Calculated properties

We ran r²SCAN on MnFe2In intermetallic [Fm-3m, cubic] and found that its total magnetic moment per atom is 0.37 Bohr magnetons per atom.